1. Ca2Zn2Sn3 (space group Cmcm, No. 63): DFT-r2SCAN 3d orbital population per Zn atom (occupied states) 10, DOS-weighted average of E − EF over occupied Zn 3d states -8.03 eV, 5s orbital population per Sn atom (occupied states) 1.6, DOS-weighted average of E − EF over occupied Sn 5s states -7.81 eV, 5p orbital population per Sn atom (occupied states) 3.7, DOS-weighted average of E − EF over occupied Sn 5p states -2.82 eV
2. ordered RhGe0.5Si0.5 (space group Pmn2_1, No. 31): DFT-r2SCAN 4d orbital population per Rh atom (occupied states) 8.4, DOS-weighted average of E − EF over occupied Rh 4d states -3.04 eV, 4s orbital population per Ge atom (occupied states) 1.4, DOS-weighted average of E − EF over occupied Ge 4s states -9.18 eV, 4p orbital population per Ge atom (occupied states) 2.6, DOS-weighted average of E − EF over occupied Ge 4p states -4.04 eV
3. CsCuPuCl6 (space group C2, No. 5): r²SCAN+U+rVV10 5p orbital population per Cs atom (occupied states) 6.0, centroid of the occupied Cs 5p PDOS (E_VBM = 0) -6.91 eV, 3d orbital population per Cu atom (occupied states) 9.8, centroid of the occupied Cu 3d PDOS (E_VBM = 0) -1.37 eV, 6d orbital population per Pu atom (occupied states) 2.2, 5f orbital population per Pu atom (occupied states) 4.9
4. Li8PtO6 (space group R-3, No. 148): DFT-r2SCAN 5d orbital population per Pt atom (occupied states) 7.7, centroid of the occupied Pt 5d PDOS (E_VBM = 0) -3.60 eV, 2p orbital population per O atom (occupied states) 5.3, centroid of the occupied O 2p PDOS (E_VBM = 0) -2.75 eV